Simulation summary

compound	space group	case	method	remark	result
sodium vanadium oxide (Na3VO4)	I-42m	neutral hydrogen at an interstitial site (H_i), biaxially strained by +2.4% in the (001) plane, cell of 32 atoms	PBEsol	-	maximum displacement of a host atom from its unrelaxed position 0.449 Å
yttrium aluminum germanide (YAlGe)	Cmcm	(010) facet, 5.2 Å thick film	PBE	-	theoretical energy gap 0.0 eV
ordered Ta0.5Nb0.5C	P4/mmm	-	r2SCAN	-	bulk modulus B 325 GPa
CaCO(100) surface	I4mm	3.6 Å thick film	PBE+D3	doubtful: it includes the strain energy of another functional's geometry	surface energy γ 0.6 J/m²